Simulation summary

1. amorphous HfO2 on monolayer WSe2, O vacancy (charge 0; 4.2 Å into the amorphous HfO2 from the interface; nearest its centre are Hf at 1.9 Å, Hf at 1.9 Å and Hf at 2.0 Å) in a stack: PBEsol on HSE06+D3(BJ) geometries (remark: atoms' shifts narrowly missed their lab check; one small model of the interface) defect-induced Hf 4f core-level binding energy shift (initial-state approximation, mean of 2 atoms at 3.6 Å from the defect centre) 0.01 eV, initial-state contribution to the defect-induced Hf 4f binding-energy shift of an atom 3.7 Å from the defect's center 0.07 eV
2. m-HfO2(001) on a-SiO2, O vacancy (charge +2; 0.8 Å into the monoclinic HfO2 from the interface; nearest its centre are Hf at 2.1 Å, O at 2.3 Å and Hf at 2.4 Å) in a stack: PBEsol on HSE06 geometries (remark: atoms' shifts narrowly missed their lab check; one small model of the interface) initial-state contribution to the defect-induced Hf 4f binding-energy shift of an atom 2.1 Å from the defect's center 1.45 eV, initial-state contribution to the defect-induced O 1s binding-energy shift of an atom 2.3 Å from the defect's center 0.90 eV, initial-state contribution to the defect-induced Hf 4f binding-energy shift of an atom 2.4 Å from the defect's center 0.94 eV, initial-state contribution to the defect-induced O 1s binding-energy shift of an atom 2.5 Å from the defect's center 0.86 eV, initial-state O 1s core-level shift (CLS) in binding energy due to the defect for a single atom at 2.8 Å from its centre (lower in value of 2 inequivalent sites there) 0.66 eV, defect-induced O 1s XPS binding energy shift in the initial-state approximation for the one atom of the higher-valued of 2 types located 2.8 Å from the center of the defect 0.74 eV